HLE17 run on HfSn2PtSe8 [Cm] finished: electron band mass = 0.72 m0
SCAN+rVV10 run on MgCdHgTe3 [Cm] finished: electron band mass = 0.08 m0
r²SCAN run on Rb2RhCo2S4 [Fmmm] finished: electron band mass = 0.90 m0
HSE06 run on Sn3Ge3Cl16 [P1] finished: electron band mass = 1.44 m0